1. hexagonal TiRhGa (P-62m): r2SCAN meta-GGA average volume per atom 14.8 A^3/atom
2. YCu2Al4 (Pnma): r2SCAN meta-GGA colour parameter L* 80, CIELAB a* (+ red, − green) 0.00, yellowness (b*) -4, metric chroma C*_ab 4
3. triclinic AsHSe2 (P-1): r2SCAN+rVV10 calculated band gap 0.25 eV
4. MgFeAs (P4/nmm): r2SCAN with spin–orbit coupling magnetocrystalline anisotropy constant -0.45 MJ/m³, magneto-crystalline anisotropy energy E_MCA -0.14 meV per magnetic atom
5. monoclinic C5H5N3OS (P2_1/c): r2SCAN+rVV10 C 2p PDOS per atom integrated over occupied states 2.5, C 2p-band center vs. VBM (occupied states) -5.22 eV, H 1s PDOS per atom integrated over occupied states 0.6, H 1s-band center vs. VBM (occupied states) -6.25 eV, O 2p PDOS per atom integrated over occupied states 4.7, O 2p-band center vs. VBM (occupied states) -4.99 eV
6. tetragonal Ba2HfTe2S2 (I4/mmm): r2SCAN+rVV10 Te 5p-band center vs. VBM (occupied states) -1.38 eV, S 3p PDOS per atom integrated over occupied states 4.9, S 3p-band center vs. VBM (occupied states) -3.15 eV
7. cubic Sc2Ni6B (Fm-3m): r2SCAN meta-GGA nearest-neighbour Ni–B distance 1.96 Å, nearest-neighbour Sc–Ni distance 2.66 Å
8. hexagonal AgVS2 (P-6m2): r2SCAN meta-GGA calculated lowest direct bandgap 0.39 eV
9. hexagonal Gd3AlVS7 (P6_3): r2SCAN meta-GGA Curie–Weiss temperature -34 K
10. cubic VFe3 (Fm-3m): r2SCAN meta-GGA V 3d PDOS per atom integrated over occupied states 3.9, normalized first moment of the occupied V 3d projected density of states about E_F -2.54 eV, Fe 3d PDOS per atom integrated over occupied states 6.8, normalized first moment of the occupied Fe 3d projected density of states about E_F -2.72 eV
11. monoclinic Li4FePdO6 (C2): HSE06 hybrid DFT magnitude of the largest Fe magnetic moment within atomic spheres 3.37 μB, magnitude of the largest O magnetic moment within atomic spheres 0.11 μB
12. monoclinic CsHgN (C2/m): HSE06 hybrid DFT calculated band gap 0.00 eV